Formula, Space group, Case, Functional, Result
Ti3NbO8, "Cmmm, orthorhombic", -, r2SCAN, density of states within about 0.4 eV of the Fermi energy 0.500 states/eV per atom
Pb3SSe2, "Immm, orthorhombic", "(001) surface plane, 6.4 Å film", PET-OMat-S (machine-learned potential), E_surf 0.49 J/m2